DFT results

- N dangling bond (backed by three Ga) near the interface of Al2O3 on GaN(0001), 1.1 Å into the GaN from interface 2, the N face, (000-1), of GaN against Al2O3, total charge +1, reaction: among the atoms of N-H + H on an anion, a step that breaks N-H and O-H and forms N-H, Al-O and O-H: HSE06 (remark: one path at one site in one model; the reactants have a lower arrangement; not checked against measurements) initial state (IS) energy with the zero set at the noninteracting neutral dangling bond, gas-phase H2 and GaN valence-band-edge hole -3.95 eV
- Ga3≡N• dangling bond near the SiO2/polar GaN interfaces, 0.8 Å into the GaN from interface 2, the N face, (000-1), of GaN against SiO2, total charge +1, reaction: N-H + H on an anion → bare N + H2: r²SCAN (remark: one path at one site in one model; not checked against measurements) initial state (IS) energy with the zero set at the noninteracting neutral dangling bond, gas-phase H2 and GaN valence-band-edge hole -4.42 eV